First-principles data

Within HSE06 + spin-orbit coupling, electron carriers in AgCSO$_3$F$_3$ (space group R$\bar{3}$) is found to have a Seebeck coefficient α for a doping density of 1e+18/cm³ at room temperature of -546 μV K⁻¹, a Seebeck coefficient α for a doping density of 1e+19/cm³ at room temperature of -347 μV K⁻¹, a Seebeck coefficient α for a doping density of 1e+20/cm³ at room temperature of -152 μV K⁻¹ and a Seebeck coefficient α for a doping density of 1e+21/cm³ at room temperature of -24 μV K⁻¹.

Within r²SCAN, YAgSnS$_4$ (space group Imma) is found to have an ion-clamped dielectric constant of 7.58, an ionic dielectric constant ε$_{ion}$ of 6.50, a refr. index of 2.75, a double refraction of 0.052, a normal-incidence reflectance below the band gap of 0.218 and an electronic polarizability α$_e$ of 27.5 Å³ per formula unit.

Ge$_2$OF$_4$ (space group Cc) was studied in r2SCAN+rVV10 and r2SCAN, where its dimensionless Fröhlich coupling strength for electrons equals 7.59, its hole Fröhlich coupling constant equals 15.8 and its average LO phonon energy equals 37 meV.

Cu3In2(PO4)4 (space group P21/c) was studied in r²SCAN, where its root-mean-square displacement of copper atoms along a at 298 K equals 0.086 Å, its rms vibrational amplitude of Cu in the b direction at 298 K equals 0.078 Å, its root mean square atomic displacement (Cu, ∥ c, 298 K) equals 0.092 Å, its root-mean-square displacement of indium atoms along a at 298 K equals 0.067 Å, its rms vibrational amplitude of In in the b direction at 298 K equals 0.069 Å and its root mean square atomic displacement (In, ∥ c, 298 K) equals 0.074 Å.

Within r2SCAN+U, FeAlO(PO$_4$) (space group P2$_1$/c) (absolute temperature 600 K) is found to have a lattice thermal conductivity of 3.2 W/mK, a monoisotopic lattice thermal conductivity of 3.2 W/mK, a lattice thermal conductivity at a crystallite size of 100 nm of 2.5 W/mK, a thermal diffusivity of the lattice of 1.1 mm²/s, a C$_V$ of 2.80 MJ/(m³ K) and a heat-capacity-weighted anharmonic phonon linewidth as a percentage of frequency of 3.7.

double perovskite Ca$_2$GaTaO$_6$ was studied in r²SCAN, where its enthalpy of formation equals -3.05 eV/atom.

BaSr$_4$Te$_5$ (space group I4/mmm) was studied in r2SCAN+rVV10, where its root-mean-square displacement of Ba along one axis at 298 K equals 0.107 Å, its root-mean-square displacement of Sr along one axis at 298 K equals 0.114 Å and its root-mean-square displacement of Te along one axis at 298 K equals 0.109 Å.

Sr$_3$P$_{14}$ (space group P2$_1$/c) (absolute temperature 600 K) was studied in r²SCAN, where its median MFP of heat-carrying phonons equals 2.6 nm, its median phonon group velocity (heat-carrying modes) equals 1.5 km s⁻¹ and its thermal-conductivity-weighted median phonon lifetime equals 1.8 ps.

LiCu$_2$SbS$_4$ (space group I$\bar{4}$2m) (absolute temperature 300 K) was studied in r²SCAN, where its 100 × F$_{cubic}$/F$_{harmonic}$ at classical thermal displacements equals 24, its Γ$_{4ph}$ as a percentage of Γ$_{total}$ for heat-carrying phonons equals 16 and its Wigner coherence term as a percentage of total κ$_L$ equals 3.

Holes in the valence band of MgS (space group F$\bar{4}$3m) was studied in HSE06 + spin-orbit coupling, where its Seebeck coefficient α for a doping density of 1e+18/cm³ at room temperature equals 686 μV K⁻¹, its Seebeck coefficient α for a doping density of 1e+19/cm³ at room temperature equals 488 μV K⁻¹, its Seebeck coefficient α for a doping density of 1e+20/cm³ at room temperature equals 295 μV K⁻¹ and its Seebeck coefficient α for a doping density of 1e+21/cm³ at room temperature equals 132 μV K⁻¹.

antiperovskite Sr3SnO (space group Pm-3m) was studied in HSE06 + spin-orbit coupling, where its 300 K thermoelectric power (TEP) without doping equals -9 μV K⁻¹, its 600 K thermoelectric power (TEP) without doping equals -4 μV K⁻¹ and its 900 K thermoelectric power (TEP) without doping equals 3 μV K⁻¹.

MgMn$_2$Si$_4$O$_{12}$ (space group C2) was studied in r2SCAN+U and HSE06, where its maximum longitudinal piezoelectric modulus e equals 0.45 C/m2, its maximum longitudinal piezoelectric coefficient d$_{33}$* equals 2.2 pC/N, its largest piezoelectric shear constant d equals 3.9 pC/N, its magnitude of d$_h$ equals 2.1 pC/N, its largest longitudinal open-circuit electric field per unit uniaxial stress equals 32.2 mV m/N and its maximum k_t² equals 1.3 %.

CrHf3Se8 (space group R-3m) (at 300 K) was studied in r2SCAN+rVV10 (remark: metallic, and in good metals electrons carry most of the heat; the lattice part leaves out scattering by electrons, so may be too high), where its lattice thermal conductivity equals 5.4 W/mK, its monoisotopic lattice thermal conductivity equals 5.5 W/mK, its lattice thermal conductivity at a crystallite size of 100 nm equals 3.0 W/mK, its thermal diffusivity of the lattice equals 3.4 mm²/s, its C$_V$ equals 1.61 MJ/(m³ K) and its heat-capacity-weighted anharmonic phonon linewidth as a percentage of frequency equals 1.3.

V$_2$GaC MAX phase was studied in r²SCAN, where its zero-point volume expansion equals 0.61 % of volume, its equilibrium volume at room temperature equals 11.89 Å³ per atom, its density ρ at room temperature equals 6.41 g cm⁻³, its static bulk modulus equals 188 GPa, its bulk modulus (0 K) equals 184 GPa and its bulk modulus (300 K) equals 181 GPa. Experiment gives it a density of 6.39 g/cm³ (theoretical density from lattice parameters).

Mn$_2$VO$_6$ (space group P4$_2$/mnm) (absolute temperature 600 K) was studied in r2SCAN+U, where its lattice thermal conductivity equals 12 W/mK, its monoisotopic lattice thermal conductivity equals 12 W/mK, its lattice thermal conductivity at a crystallite size of 100 nm equals 8.9 W/mK, its thermal diffusivity of the lattice equals 3.0 mm²/s, its C$_V$ equals 3.97 MJ/(m³ K) and its heat-capacity-weighted anharmonic phonon linewidth as a percentage of frequency equals 2.3.

Ag$_2$B$_2$SeS$_3$ (space group C2) was studied in r²SCAN, where its constant-volume specific heat capacity at 298 K equals 0.398 J/g·K.